Computed values

GGA-PBEsol gives TiSi$_2$O$_6$ in C222 (-2.25% biaxial strain in the (100) plane) a calculated smallest direct gap of 4.416 eV.
GGA-PBE predicts that In2GaPAs2 in P3m1 has a lattice constant a of 4.216 Å, a lattice constant c of 20.73 Å, a density of 4.996 g/cm³ and a mean distance to the nearest neighbour of 2.545 Å.